Simulation summary

| Compound | Space group | Method | High-frequency dielectric constant | Refraction index | Refractive index anisotropy (Δn) | Reflectivity below the band gap | Electronic polarizability αe [Å³ per formula unit] | experiment |
|---|---|---|---|---|---|---|---|---|
| cubic Pb2ScTaO6 | Fm-3m | HSE06 hybrid DFT | 5.72 | 2.39 | 0.000 | 0.168 | 19.6 | Pb2ScTaO6 (perovskite): refractive index = 2.489 (single crystal, at 590 nm, prism critical angle) |